formula	case	functional	remark	result
reaction CoCp(CO)2* → Co(cyclo[CCHCHCHCH])(CO)2* + H* on Al/Co-terminated CoAl(110)	-	harmonic transition-state theory on optB88-vdW//rev-vdW-DF2	the same calculation in rev-vdW-DF2 missed its lab check on barriers; the program warned about an electronic state; it probably has a faster way to split	log10 kf(200 °C) in s⁻¹ 10.0; log10 kf(300 °C) in s⁻¹ 10.4; log10 kf(400 °C) in s⁻¹ 10.8
splitting of surface-bound NH3 into surface-bound NH2 and H on the molybdenum (110) surface already carrying 2.3 cyclopentadienyl ligands per square nanometer	lateral cell area: 1.75 nm²	harmonic transition-state theory on r2SCAN+rVV10//rev-vdW-DF2	the same calculation in rev-vdW-DF2 missed its lab check on clean surfaces' barriers	log10 kf(200 °C) in s⁻¹ 7.3; log10 kf(300 °C) in s⁻¹ 8.2; log10 kf(400 °C) in s⁻¹ 8.8; log10 of the reverse reaction rate per site in s⁻¹ at unit coverages and 300 °C -1.8
reaction Ru(EtCp)(dmpd)* + O* → Ru(cyclo[C(CHCH3)CHCHCHCH])(dmpd)* + OH* on Ru(10-11)	dmpd: 2,4-dimethylpentadienyl	harmonic transition-state theory on r2SCAN+rVV10//rev-vdW-DF2	the same calculation in rev-vdW-DF2 missed its lab check on barriers	log10 of the forward rate constant in s⁻¹ at 200 °C, per site at unit coverages -3.3; log10 of the forward rate constant in s⁻¹ at 300 °C, per site at unit coverages -0.3; log10 of the forward rate constant in s⁻¹ at 400 °C, per site at unit coverages 1.7
cleavage of HCO* into CO* and H* on Rh(111) with 6.0 CO per nm² preadsorbed	lateral cell area: 1.01 nm²	harmonic transition-state theory on optB88-vdW//rev-vdW-DF2	the same calculation in rev-vdW-DF2 missed its lab check on clean surfaces' barriers	log10 kf(200 °C) in s⁻¹ 8.5; log10 kf(300 °C) in s⁻¹ 9.4; log10 kf(400 °C) in s⁻¹ 10.0; log10 of the reverse reaction rate per site in s⁻¹ at unit coverages and 300 °C 0.3
the reaction Ir(cod)(Cp)* → Ir(cyclo[CCH2CH2CHCHCH2CH2CH])(Cp)* + H* on Ir(111)	cod: 1,5-cyclooctadiene	harmonic transition-state theory on r2SCAN+rVV10//rev-vdW-DF2	the same calculation in rev-vdW-DF2 missed its lab check on barriers	log10 kf(200 °C) in s⁻¹ 11.5; log10 kf(300 °C) in s⁻¹ 11.6; log10 kf(400 °C) in s⁻¹ 11.6; log10 of the reverse reaction rate per site in s⁻¹ at unit coverages and 300 °C -14.0; base-10 logarithm of the reactive sticking coefficient at 300 °C 0.0
reaction CH3NH* → CH3* + NH* on Si/Ti-terminated C54-TiSi2(131) (axes a < b < c)	-	harmonic transition-state theory on optB88-vdW//rev-vdW-DF2	the same calculation in rev-vdW-DF2 missed its lab check on barriers	log10 kf(200 °C) in s⁻¹ 0.8; log10 kf(300 °C) in s⁻¹ 3.0; log10 kf(400 °C) in s⁻¹ 4.5; log10 of the reverse reaction rate per site in s⁻¹ at unit coverages and 300 °C -5.8
Al–ligand bond cleavage on Al-terminated RuAl(100) (Al(CH3CH(CH2)CH3)F* → AlF* + CH3CH(CH2)CH3*)	-	harmonic transition-state theory on rev-vdW-DF2	this method missed its lab check on barriers	log10 kf(200 °C) in s⁻¹ 5.0; log10 kf(300 °C) in s⁻¹ 6.4; log10 kf(400 °C) in s⁻¹ 7.3; log10 of the reverse reaction rate per site in s⁻¹ at unit coverages and 300 °C 8.4
dissociation of adsorbed SiBr2I into SiBrI* and Br* on Si-terminated NbSi2(10-12)	-	harmonic transition-state theory on optB88-vdW//rev-vdW-DF2	the same calculation in rev-vdW-DF2 missed its lab check on barriers	log10 kf(200 °C) in s⁻¹ 9.4; log10 kf(300 °C) in s⁻¹ 9.9; log10 kf(400 °C) in s⁻¹ 10.3; log10 of the reverse reaction rate per site in s⁻¹ at unit coverages and 300 °C 6.9
SiH2F(ads) → SiH2(ads) + F(ads) on Si-terminated RhSi(011) (MnP type, axes b < a < c)	-	harmonic transition-state theory on r2SCAN+rVV10//rev-vdW-DF2	the same calculation in rev-vdW-DF2 missed its lab check on barriers	log10 kf(200 °C) in s⁻¹ 10.1; log10 kf(300 °C) in s⁻¹ 10.6; log10 kf(400 °C) in s⁻¹ 10.9; log10 of the reverse reaction rate per site in s⁻¹ at unit coverages and 300 °C 8.4
CHCHCHCC* → CHCHCH* + C2* over the Si-terminated (011) facet of PtSi (b < a < c)	-	harmonic transition-state theory on RPBE//rev-vdW-DF2	the surface itself rearranges	log10 kf(200 °C) in s⁻¹ -9.3; log10 kf(300 °C) in s⁻¹ -5.2; log10 kf(400 °C) in s⁻¹ -2.4
reaction Pt(MeCp)(CH3)2* → Pt(CH3)2* + (MeCp)* on Pt(111)	-	harmonic transition-state theory on optB88-vdW//rev-vdW-DF2	the same calculation in rev-vdW-DF2 missed its lab check on barriers	log10 kf(200 °C) in s⁻¹ 11.1; log10 kf(300 °C) in s⁻¹ 11.6; log10 kf(400 °C) in s⁻¹ 11.9; log10 of the reverse reaction rate per site in s⁻¹ at unit coverages and 300 °C 7.1
the reaction AlCpCl2* → AlCl2* + (Cp)* on Al-terminated θ-CuAl2(001)	-	harmonic transition-state theory on optB88-vdW//rev-vdW-DF2	the same calculation in rev-vdW-DF2 missed its lab check on barriers	log10 kf(200 °C) in s⁻¹ 7.9; log10 kf(300 °C) in s⁻¹ 8.4; log10 kf(400 °C) in s⁻¹ 8.8; log10 of the reverse reaction rate per site in s⁻¹ at unit coverages and 300 °C 7.7; base-10 logarithm of the reactive sticking coefficient at 300 °C 0.0